Simulation summary

According to PBEsol, Sc3YIn2Ga3P9 in No. 157 has a calculated density of 4.651 g/cm³, a mean NN distance of 2.598 Å, a unit cell dimension a of 6.466 Å, a lattice parameter c of 9.280 Å and a ⟨d⟩ from the P site to its 6 NNs of 2.655 Å.

According to PBEsol, Ba2NiB6O12 in No. 148 has a calculated density of 4.183 g/cm³, a mean NN distance of 1.518 Å, a unit cell dimension a of 7.032 Å, a lattice parameter c of 16.41 Å and a ⟨d⟩ from the Ni site to its 6 NNs of 2.092 Å.

At the PBE level, MgSc2C2 in No. 164 shows a calculated density of 3.396 g/cm³, a mean NN distance of 2.362 Å, a unit cell dimension a of 3.971 Å, a lattice parameter c of 4.949 Å and a ⟨d⟩ from the Sc site to its 4 NNs of 2.325 Å.

According to LDA, Ba2AsTaO6 in No. 225 has a calculated density of 7.573 g/cm³, a mean NN distance of 2.171 Å, a unit cell dimension a of 8.191 Å and a ⟨d⟩ from the As site to its 6 NNs of 2.125 Å.

At the r2SCAN level, AuTlTe2 in No. 119 shows a calculated density of 8.902 g/cm³, a mean NN distance of 2.895 Å, a unit cell dimension a of 3.889 Å, a lattice parameter c of 16.20 Å and a ⟨d⟩ from the Au site to its 4 NNs of 2.687 Å.

At the r2SCAN+rVV10 level, ZnCuS2 in No. 129 (under an applied pressure of 2 GPa) shows a calculated density of 4.376 g/cm³, a mean NN distance of 2.334 Å and a ⟨d⟩ from the Cu site to its 5 NNs of 2.491 Å.

According to rev-vdW-DF2, ScB2N3 in No. 38 has a calculated density of 3.197 g/cm³, a mean NN distance of 1.547 Å, a unit cell dimension a of 5.307 Å, a b-axis length of 2.696 Å, a lattice parameter c of 15.77 Å and a ⟨d⟩ from the Sc site to its 3 NNs of 2.026 Å.

According to PBEsol, AuPdIn in No. 194 has a calculated density of 13.46 g/cm³, a mean NN distance of 2.709 Å, a unit cell dimension a of 4.618 Å, a lattice parameter c of 5.589 Å and a ⟨d⟩ from the Pd site to its 11 NNs of 2.877 Å.

At the PBEsol level, SiWO4 in Cmmm shows a calculated density of 8.139 g/cm³, a mean NN distance of 1.813 Å, a unit cell dimension a of 6.363 Å, a b-axis length of 6.601 Å, a lattice parameter c of 2.680 Å and a ⟨d⟩ from the W site to its 6 NNs of 2.023 Å.

According to LDA, CaGe2 in No. 191 has a calculated density of 4.729 g/cm³, a mean NN distance of 2.729 Å, a unit cell dimension a of 4.314 Å, a lattice parameter c of 4.037 Å and a ⟨d⟩ from the Ca site to its 12 NNs of 3.206 Å.

At the PBEsol level, SnTe2 in No. 227 shows a calculated density of 6.818 g/cm³, a mean NN distance of 2.979 Å, a unit cell dimension a of 11.34 Å and a ⟨d⟩ from the Te site to its 3 NNs of 2.979 Å.

At the PBE level, fluorite TiO2 in Fm-3m shows a calculated density of 4.701 g/cm³, a mean NN distance of 2.093 Å, a unit cell dimension a of 4.832 Å and a ⟨d⟩ from the Ti site to its 8 NNs of 2.093 Å. Experiment gives TiO2 (rutile, P42/mnm) a density of 4260 kg/m³, or 4.26 g/cm³ (298 K).